Hg4 Se3 Te1 (I-42m, tetragonal) / r2SCAN+rVV10 / mean atomic volume: 30 Å^3/atom
Ba2DyBiO6 (C2/m) / r2SCAN / ρ: 7.76 g/cm^3 / formation energy with respect to competing phases: -92 meV atom⁻¹
Mg2 P2 Zn1 (P3m1, trigonal), (10-12)-oriented surface / r2SCAN+rVV10 / surface energy γ: 0.9 J m⁻²
wurtz-stannite Cu2CdSiSe4, neutral missing Se atom (v_Se), selenium chemical potential at its upper limit / HSE06 / E_f: 2.6 eV